* Be2STe [I-42d], +3.6% biaxial strain in the (001) plane, other dimensions held: r2SCAN meta-GGA computed band gap Eg 2.52 eV
* SnGe4SSe4 [R3m]: DFT-LDA (remark: doubtful: it relaxed to a cell whose proportions differ from the given one's by over 8%) computed band gap Eg 0.32 eV
* Ti2GeSi2 [Immm]: LAK computed band gap Eg 0.00 eV
* Ti2NbSi2 [P4/mbm, No. 127]: HSE12s+SOC computed band gap Eg 0.00 eV
* Sr2Ca2Bi2S [I4/mmm, No. 139], uniaxial [001] strain of -1.5%: mBJ computed band gap Eg 1.20 eV
* SrPbCu2O2Te2 [P3m1, No. 156]: HSE06 hybrid DFT computed band gap Eg 0.00 eV
* CaMg3 [P63/mmc]: N12-SX computed band gap Eg 0.00 eV
* Hf2WC3 [P-3m1]: BLYP computed band gap Eg 0.00 eV
* Fr4BiAsP4 [Fmm2, No. 42]: AM05 computed band gap Eg 0.45 eV
* ZrCuIn [P6_3mc, No. 186]: rev-vdW-DF2 computed band gap Eg 0.00 eV
* NaLi3ZrSe4 [P-43m, No. 215]: HSE06 hybrid DFT computed band gap Eg 3.67 eV
* Sc2RuPt [P4/mmm, No. 123], +3% biaxial (100) strain at constant perpendicular cell length: DFT (PBEsol) computed band gap Eg 0.00 eV